dysprosium oxysulfate (space group C2/c) by DFT (r2SCAN) => incompressibility 138 GPa
CaCu5-type GdFe5 by DFT (r2SCAN) => incompressibility 118 GPa
Hf2TiN (space group Immm) by DFT (r2SCAN) => incompressibility 166 GPa
C1 Nb1 Zr2 (space group C2/m) by DFT (r2SCAN) => incompressibility 138 GPa
Sb3 Te6 Y1 (space group P2_1/m) by r2SCAN+D4 => incompressibility 27 GPa
Fe7PtN2 (space group P4/mmm) by DFT (r2SCAN) => incompressibility 207 GPa
Ca1 Cu4 P2 (space group P4_2/mnm) by DFT (r2SCAN) => incompressibility 115 GPa
O1 V8 (space group C2/m) by r2SCAN+rVV10 => incompressibility 215 GPa
Al3 Cu7 Pr2 (space group P2/m) by DFT (r2SCAN) => incompressibility 107 GPa
Sc3RhSi3 (space group Pnma) by DFT (r2SCAN) => incompressibility 127 GPa
Mg2Ge2As3P (space group C2) by r2SCAN+rVV10 => incompressibility 64 GPa
protoenstatite (magnesium metasilicate) by DFT (r2SCAN) => incompressibility 116 GPa; vs experiment: bulk modulus 112 GPa (protoenstatite, 298 K, adiabatic)
Ba6 Ce1 O8 (space group Fm-3m) by DFT (r2SCAN) => incompressibility 74 GPa
Ag2 Hg1 S1 Se3 Si1 (space group Cm) by r2SCAN+rVV10 => incompressibility 46 GPa
Cd1 Te5 Zn4 (space group P3m1) by r2SCAN+rVV10 => incompressibility 49 GPa
alpha-aluminum oxide (space group R-3c) by DFT (r2SCAN) => incompressibility 256 GPa; vs experiment: bulk modulus 250 GPa (ceramic, 293 K, 99.8% Al2O3, 0.2% MgO, 96% dense)
Ag1 Te2 Tm1 (space group P-3m1) by r2SCAN+rVV10 => incompressibility 57 GPa
Ra3TiTa4O15 (space group Pc) by DFT (r2SCAN) => incompressibility 140 GPa
B2 Ba3 O12 Ti3 (space group P31m) by DFT (r2SCAN) => incompressibility 120 GPa
Cu2ZnGeTe3S (space group Cm) by r2SCAN+rVV10 => incompressibility 63 GPa
Mn1 O4 V1 (space group Cmcm) by DFT (r2SCAN) => incompressibility 106 GPa
Ba2 S4 Ti1 (space group Pnma) by r2SCAN+rVV10 => incompressibility 39 GPa
O6 Sb1 Ti1 Tl1 (space group P312) by DFT (r2SCAN) => incompressibility 153 GPa
Ag1 Ca1 Si2 (space group Cmcm) by DFT (r2SCAN) => incompressibility 77 GPa
O9 V3 Y2 (space group P2_1) by r2SCAN+U => incompressibility 162 GPa
C3 Ga4 (space group R-3m) by DFT (r2SCAN) => incompressibility 149 GPa
Li1 O2 Tb1 (space group Pnma) by DFT (r2SCAN) => incompressibility 127 GPa
Ge6 Ni6 Tm1 (space group Immm) by DFT (r2SCAN) => incompressibility 154 GPa
Bi1 Hg1 Li2 (space group I4/mmm) by r2SCAN+rVV10 => incompressibility 38 GPa
rock-salt rubidium iodide by r2SCAN+rVV10 => incompressibility 13 GPa; vs experiment: bulk modulus 10.49 GPa (NaCl structure, ultrasonic)
Ag1 Al1 Cd2 S4 (space group I-42m) by r2SCAN+rVV10 => incompressibility 67 GPa
Ag2 Hg1 S1 Si1 Te3 (space group Cm) by r2SCAN+rVV10 => incompressibility 36 GPa